DFT results

At the HSE06 ΔSCF on r2SCAN+rVV10 geometries level, a Si atom (in a molecule with no bond to the surface; bonded to 2 N and 2 C) of intact adsorbed SiMe2(NMe2)2 on NH₂/NH-terminated a-Si₃N₄ (4.3 NH₂ nm⁻², 4.3 NH nm⁻²) (areal coverage of 0.86 per square nanometer) (remark: its lab check passed, but had no case like this; one small patch, and a learned potential made the glass; the surface is metastable, as it has a lower form) shows a BE(Si 2p3/2) relative to E_vac of the surface prior to adsorption (single-line experimental calibration) of 105.39 eV and a silicon 2p3/2 core-electron binding energy shift (ΔCEBE) from the same level in the substrate of 0.13 eV.